rev-vdW-DF2 gives KHCl₂ (space group P2₁/m) an enthalpy of formation of -1.34 eV/atom.